Calculations on 5-atom Re cluster on CH3-covered Si(111) with full coverage of one CH3 on each top-layer Si atom (most stable configuration found, no reaction with the surface) with r2SCAN+rVV10 (remark: this method missed its lab check; may include a change of the surface itself; rests on an intact structure that is metastable against reacting with the surface) yield a single-atom removal energy, referenced to an isolated adatom on the surface of 4.85 eV.
With PBEsol, we obtain for a 6-atom Al cluster on TiN(111), with a full layer of F in the places of the next N (lowest form found, unreacted with the surface) (remark: the same calculation in r2SCAN+rVV10 missed its lab check; the intact adatom is only metastable; a larger cell may hold a lower, longer shape; rests on an intact structure that is metastable against reacting with the surface; an idealized termination) a single-atom removal energy, referenced to an isolated adatom on the surface of 1.86 eV.
With PBEsol, we obtain for Mg_5 cluster on the clean ZrN(100) surface (most stable configuration found, no reaction with the surface) (remark: the same calculation in r2SCAN+rVV10 missed its lab check; a larger cell may hold a lower, longer shape; the program warned about an electronic state) a single-atom removal energy, referenced to an isolated adatom on the surface of 0.59 eV.
With PBEsol, we obtain for a 5-atom Mn cluster on β-Si3N4(10-10) with 4.5 NH2 and 4.5 NH per nm² (most stable configuration found, no reaction with the surface) (remark: the same calculation in r2SCAN+rVV10 missed its lab check; may include a change of the surface itself) a single-atom removal energy, referenced to an isolated adatom on the surface of 2.08 eV.
With rev-vdW-DF2, we obtain for Mg_3 cluster on the hydroxylated (-111) surface of monoclinic HfO2 with 2.3 nm⁻² terminal OH and 2.3 nm⁻² bridging OH (most stable configuration found, no reaction with the surface) (remark: the same calculation in r2SCAN+rVV10 missed its lab check; may include a change of the surface itself) a single-atom removal energy, referenced to an isolated adatom on the surface of 0.28 eV.